According to rev-vdW-DF2, MoO(NH)Cl* dissociation to MoO(NH)* and Cl* on the Mo/N termination of β-Mo₂N(001) (remark: this method puts whole depositions too far uphill) has a reaction energy relative to isolated adsorbed species, without coadsorbate interactions of -0.45 eV.

According to r²SCAN, an O dangling bond (backed by one Si) with added H near the interface of SiO2 on Si(111) (depth in a-SiO₂ = 4.2 Å, relative to interface 1) (remark: one site in one model; the defect moves or rebonds away from this site; a lower structure may be missing; the same calculation in HSE06 missed its lab check) has a binding energy (positive if bound) relative to interstitial H 5.3 Å into the amorphous SiO2 (Fermi level at the VBM of Si) of 1.56 eV, a binding energy (positive if bound) relative to interstitial H 5.3 Å into the amorphous SiO2 (Fermi level at mid-gap of Si) of 2.32 eV and a binding energy (positive if bound) relative to interstitial H 5.3 Å into the amorphous SiO2 (Fermi level at the CBM of Si) of 3.05 eV.

At the harmonic transition-state theory on RPBE//rev-vdW-DF2 level, the dissociation step *Co(CH₂CHCH₂)(CO)₃ → *Co(CH₂CHCH₂)(CO)₂ + *CO on the (100) facet of CoSi terminated by both Co and Si shows a lg(k_fwd/s⁻¹) at 200 °C of 13.0, a lg(k_fwd/s⁻¹) at 300 °C of 13.1, a lg(k_fwd/s⁻¹) at 400 °C of 13.1, a log10 kb (s⁻¹ per site, unit coverages) at 300 °C of -6.5 and a log10 of the reactive uptake coefficient per gas-surface collision at T = 300 °C of -5.4.

According to HSE06 on r2SCAN geometries, an O atom (bonded to 1 In, 1 Ga and 1 Zn; 3.89 Å from the defect) at interstitial H (charge +1; as a hydroxyl; nearest metals Ga at 2.4 Å, In at 2.5 Å, Ga at 2.5 Å, Zn at 2.6 Å and Ga at 2.9 Å) in amorphous 2:2:1 indium-gallium-zinc oxide (remark: such values missed their lab check; a learned potential made the glass) has a ¹⁷O quadrupolar coupling constant C_Q of 3.93 MHz.

At the DD-PBE0 on HSE06 geometries level, an O-site vacancy in tetragonal rutile tin dioxide (charge +1, spin 1/2, about C2v symmetry, nucleus: Sn with 5 O at 2.01 to 2.06 Å, with the most spin, mean of 2 alike) (remark: the isotropic part lacks core polarization) shows an isotropic ¹¹⁹Sn hyperfine coupling constant A_iso of -2671 MHz and a ¹¹⁹Sn dipolar hyperfine coupling T (A∥ = a_iso + 2T) of -70.4 MHz.

At the HSE06-D3(BJ)//r2SCAN+rVV10 level, the ligand transfer O* + TiF4 → O-TiF3* + F*, which hands F to a top In atom (originally bonded to 5 O) on bare bixbyite In2O3(111) (1.78 nm² cell) (remark: not checked against measurements; a higher saddle may lie on the way; the ligand ends on another atom) shows an intrinsic barrier from the adsorbed state of 0.53 eV, a transition-state energy vs. reactants at infinite separation of -1.39 eV and a reverse barrier of 0.14 eV.

According to HSE, oxygen interstitial in melt-quenched amorphous InGaZnO₄ (270 K/ps) (at a site where it rests at charge 0 as a peroxide ion, with O bonded to Zn at 1.94 Å, Zn at 1.98 Å, and O bonded to Zn at 1.93 Å, In at 2.15 Å, Fermi level at the conduction band minimum, against ½O2) (remark: a learned potential made the glass; not checked against measurements, and a related check on crystals missed; one site in one model) has a formation energy of the defect in the 0 charge state of 1.09 eV and a formation energy of the defect in the -2 charge state of -0.31 eV.

At the ωB97M-V with measured sublimation enthalpies level, the reaction 3 MoO2I2(g) + 4 CO(g) → Mo(s) + 2 MoOI3(g) + 4 CO2(g) (remark: this method missed its lab check) shows an enthalpy of reaction at 298 K of -3.82 eV.

According to LAK on r2SCAN geometries, cubic diamond (Fd-3m) with 1.56% substitution of C by N (dopant density 2.8×10²¹ cm⁻³) (non-SOC calculation, ordered array of charge-neutral dopants, undoped r2SCAN cell parameters, dopant point group 3m) (remark: not checked against measurements) has a calculated mean energy of the majority-spin N p level in the gap (above the valence band edge) of 2.42 eV, a calculated bottom of the majority-spin N p level in the gap (above the valence band edge) of 2.21 eV, a calculated top of the majority-spin N p level in the gap (above the valence band edge) of 2.56 eV, an occupation of the in-gap majority-spin N p state of 100 % and a share on N of the majority-spin N p level in the gap of 27 %.

At the B2GP-PLYP-D3(BJ)//ωB97X-D3(BJ) level, the gas-phase dissociative ionization e⁻ + Mo(EtCp)(CO)2 → Mo(CO)2⁺ + EtCp + 2 e⁻ (remark: not checked against measurements) shows a 0 K thermochemical limit for the reaction of 11.78 eV.

At the rev-vdW-DF2 level, an ordered monolayer of the thiol C12H10S (R-SH → RS* + ½ H2, R = biphenyl-4-yl) on W(110) (clean surface) (4.72 molecules per square nanometre, with 2 in the computational cell) shows an average number of bonds to the surface of 3 per molecule and a mean S_ads–W_surf bond length of 2.45 angstrom.

According to RPBE on r2SCAN+rVV10 geometries, a shorted capacitor of tetragonal (P4mm) BaTiO3 (001) between NiO2-ended LaNiO3(001) electrodes (17 cation planes thick, ending in BaO, cubic perovskite LaNiO3 strained to fit the film, abrupt single-domain model) (remark: the same calculation in HSE06 missed its lab check; sensitive to spin; a band edge is near the Fermi level in r2SCAN+rVV10, so carriers may spill into the film) has a φBn at the interface where P points from the electrode into the film of 1.75 eV, an electron barrier Φe at the interface with positive bound polarization charge of 1.18 eV, a hole Schottky barrier height with polarization pointing away from the interface of 0.14 eV and a p-type SBH (polarization into the interface) of 0.71 eV.

According to r²SCAN, model 2 of the a-SiO₂/a-InGaZnO₄ interface with a nearby oxygen vacancy (depth in a-InGaZnO₄ = 0.5 Å, relative to interface 2) (remark: one site in one model; a metastable level in HSE06; the glass itself may hold the carrier; the same calculation in HSE06 missed its lab check) has an Et − Ev (+1/0), a-InGaZnO₄ of 1.12 eV.

According to r²SCAN, an O atom (bonded to 4 Zn; 3.23 Å from the defect) at an O vacancy (charge 0; the missing O was bonded to 4 Zn; nearest metals Zn at 1.5 Å, Zn at 1.8 Å, Zn at 1.9 Å, Zn at 3.2 Å and Zn at 3.3 Å) in amorphous 1:1:4 indium-gallium-zinc oxide (remark: not checked against measurements; a learned potential made the glass; with the core hole its sign may differ) has an initial-state chemical shift of the O 1s binding energy from its mean in the defect-free film of -0.10 eV and an initial-state O 1s core-level shift (CLS) from the same atom's binding energy in the pristine structure of -0.07 eV.

According to r²SCAN, a Ga atom (bonded to 4 O; 3.13 Å from the defect) at an O vacancy holding one H (charge +1; as H on metal; the missing O was bonded to 1 In and 2 Ga; nearest metals Ga at 1.7 Å, In at 2.0 Å, Ga at 2.8 Å, Ga at 2.9 Å and Ga at 3.3 Å) in amorphous 2:3:1 indium-gallium-zinc oxide (remark: such values missed their lab check; a learned potential made the glass) has a ⁷¹Ga quadrupole coupling constant (C_Q) of -22.4 MHz and an asymmetry parameter of the nuclear quadrupole interaction of 0.84.

At the r²SCAN level, Hg₄Ni (Im3̄m) (r2SCAN-optimized geometry) shows a product of bulk resistivity and electron mean free path, ρ₀λ, for constant mean free path of 24.8 ×10⁻¹⁶ Ω m².

At the GGA-PBEsol level, the band of the C-C stretch of CH3 bonded to C (mixed with the N-C stretch of CH3 bonded to N; one mode per cell) at the reacting site before the step O-H* + O-Hf(NEtMe)3* → (O)2Hf(NEtMe)2* + HNEtMe (earlier: Hf(NEtMe)4 binds at O-H and loses NEtMe as HNEtMe) on amorphous SiO2 with 4.1 OH per nm² (1.5 nm² cell) (remark: not checked against measurements; one small patch, and a learned potential made the glass; rough, from few k-points) shows an IR intensity per cell summed over both in-plane directions of 12 km/mol.

According to HSE06 on r2SCAN geometries, an In atom (bonded to 5 O; 3.18 Å from the defect) at an O vacancy holding two H (charge +2; as one H on metal and a hydroxyl; the missing O was bonded to 2 In and 1 Zn; nearest metals Zn at 1.9 Å, In at 2.0 Å, In at 2.3 Å, In at 3.2 Å and In at 3.4 Å) in amorphous In-Zn oxide (In:Zn = 1:1) (remark: such values missed their lab check, which had only other elements; a learned potential made the glass) has a ¹¹⁵In C_Q of 265 MHz.

At the r²SCAN level, an O atom (neighbours Zn at 1.86 Å (which has 4 O), Zn at 1.88 Å (4 O), In at 2.05 Å (5 O); 2.45 Å from the defect) at interstitial H (charge -1; as H on metal; nearest metals In at 1.9 Å, In at 2.1 Å, In at 3.0 Å, Zn at 3.3 Å and Ga at 3.6 Å) in amorphous 4:2:3 indium-gallium-zinc oxide (remark: such values missed their lab check; a learned potential made the glass; usually not the lowest form at this charge) shows a ¹⁷O quadrupolar coupling constant C_Q of 5.12 MHz and an asymmetry parameter of the nuclear quadrupole interaction of 0.33.

At the r²SCAN level, La on Cu's site at the extrinsic stacking fault on (111) in Cu (Fm-3m) shows a lanthanum Bader net charge at the nearest site to the fault plane of 1.09 e, a distance between lanthanum and its closest atom, for La on the site nearest the fault plane of 2.684 angstrom, a QTAIM charge of La at a site remote from the fault of 1.10 e, a dNN(La) far from the fault of 2.685 angstrom and a relaxation volume Ω_rel in the bulk-like region distant from the fault of 22.4 Å³.

According to RPBE, the hop of a single Al impurity into an adjacent Ru vacancy in ruthenium (Ru) (P6₃/mmc) (d = 2.7 Å, Δ(x, y, z) = (1, 1, 0) in fractional coordinates) (remark: not checked against measurements) has an energy barrier Eb of 0.77 eV.

According to harmonic transition-state theory on optB88-vdW//rev-vdW-DF2, the reaction N2* → 2 N* on Sc/Si-terminated ScSi(010) (axes c < a < b) (remark: the same calculation in rev-vdW-DF2 missed its lab check on barriers; a lower minimum than the products' lies just after the saddle; an earlier saddle may be higher; no saddle was found on the path) has a log10 kb (s⁻¹ per site, unit coverages) at 300 °C of 3.0.

According to harmonic transition-state theory on rev-vdW-DF2, the reaction SiH3N(CH3)2* → SiH2N(CH3)2* + H* on Si-terminated tetragonal MoSi2(112) (remark: this method missed its lab check on barriers; the saddle has no imaginary mode on a rigid slab) has a lg(k_fwd/s⁻¹) at 200 °C of 8.1, a lg(k_fwd/s⁻¹) at 300 °C of 8.7, a lg(k_fwd/s⁻¹) at 400 °C of 9.2, a log10 kb (s⁻¹ per site, unit coverages) at 300 °C of 0.6 and a log10 of the reactive uptake coefficient per gas-surface collision at T = 300 °C of 0.0.

At the HSE06-D3(BJ)//r2SCAN+rVV10 level, the reaction Si-H* + MoCl5 → Si-Cl* + MoHCl4 at a full inhibitor layer of butylphosphonic acid (bound by BuPO3H2 + H* → PC4H10O3* + H2; 5.1 per nm²), less one molecule per cell, on Si(100)-(2×1), with one H on each dimer atom (1.18 nm² cell) (remark: not checked against measurements) shows a ΔE_rxn (separated reactants → adsorbed products) of -0.68 eV and a ΔE, separated reactants → separated products of 0.37 eV.

At the B2GP-PLYP-D3(BJ)//ωB97X-D3(BJ) level, the gas-phase dissociative electron attachment e⁻ + GeMe2(OMe)2 → GeMe2(OMe)⁻ + OCH3 (remark: not checked against measurements) shows a 0 K thermochemical limit for the reaction of 2.61 eV.

According to HISS, the interstitial O₂ molecule in Ga₂O₃ (amorphous) (site next to a void, relaxing at q = 0 to triplet O₂ with no O–metal bonds) (remark: a learned potential made the glass; not checked against measurements, and a related check on crystals missed; one site in one model) has an effective U parameter (correlation energy) of -0.56 eV.

According to r2SCAN+rVV10, antipolar orthorhombic Hf₀.₅Zr₀.₅O₂ (Pbca) with 3.12% of the cations replaced by Al and 1.56% of the anions by F (zero stress, one Zr₁₆Hf₁₅AlO₆₃F special quasirandom structure (SQS)) has an effective number of nearest neighbors of Al of 4.8, a d_mean(Al), bond length of 1.933 angstrom, an effective number of nearest neighbors of Hf of 6.8, a d_mean(Hf), bond length of 2.135 angstrom, an effective number of nearest neighbors of Zr of 6.8 and a d_mean(Zr), bond length of 2.145 angstrom.

According to a collision-limit estimate on ωB97M(2)//PBE0-D3(BJ), the gas-phase reaction AlCl(NMe2)2 → AlCl(NMe2) + NMe2 (remark: not checked against measurements) has a log10 of the upper-bound first-order rate constant (s⁻¹) in the high-pressure limit at 200 °C of -22.4, a log10 of the upper-bound first-order rate constant (s⁻¹) in the high-pressure limit at 300 °C of -15.0 and a log10 of the upper-bound first-order rate constant (s⁻¹) in the high-pressure limit at 400 °C of -9.9.

According to ωB97M-V/C-PCM//B3LYP-D4, the aqueous reaction Si(NH₂)₂(OH)-NHSiH₃ + NH₂O⁻ (Si–N scission, SiN_x cluster model) (3 additional explicit water molecules, 1 M etchant, associative mechanism) (remark: this method missed its lab check; ωB97M-V's Si-N barriers are far below those from measured etch rates) has a largest free energy barrier at 25 °C measured from the reactants or any preceding minimum of 65.0 kJ mol⁻¹ and a log10 of the reaction rate per bond in 1/s from the Eyring equation at 25 °C with 1 M etchant of 1.4.

At the DFT-LDA level, wurtzite-type AlN with calcium substituted on 16.7% and hafnium on 16.7% of the cation sites (zero stress, one Al₃₂Ca₈Hf₈N₄₈ special quasirandom structure (SQS)) shows a low-frequency dielectric constant for E ⊥ c, clamped cell of 10.08 and an ε33^S (static) of 12.88.

At the PBEsol with a finer k-mesh on r2SCAN+rVV10 geometries level, an orthorhombic (Pca2_1) HfO₂(001) ferroelectric capacitor with Nb-terminated NbN(111) electrodes at zero bias (NaCl-type NbN strained onto a film of 8 cation planes, sharp-interface monodomain model, polarization relative to the cubic CaF₂-type structure) (remark: the same calculation in r2SCAN+rVV10 missed its lab check; includes any change in the interface's bonding) shows a ΔΦB for electrons (P away from electrode − P toward electrode) of -0.61 eV.

According to a collision-limit estimate on PBE0-D3(BJ) with Lindemann falloff, the gas-phase reaction SiCl3N(C(CH3)(NCH3))(CH3) → SiCl3NC(CH3)(NCH3) + CH3 (remark: not checked against measurements) has a log10 of the upper-bound rate coefficient in s⁻¹ (300 °C, 100 Pa N₂ buffer gas) of -12.7.